Simulation summary

NpN (Fm-3m)
functional: PBEsol
average volume per atom: 13.8 A^3/atom

Bi3NbO7 (bismuth niobium oxide) (C2221), +1.6% biaxial strain in the (010) plane
functional: PBEsol
calculated E_gap: 1.96 eV

Pb7Bi2 (P-31m), -1.6% biaxial strain in the (0001) plane
functional: PET-OMAD-S (machine-learned potential)
average volume per atom: 29.6 A^3/atom

Li2MgBr4 (lithium magnesium bromide) (Cmmm), +0.8% uniaxial strain along [010]
functional: r2SCAN
calculated E_gap: 5.44 eV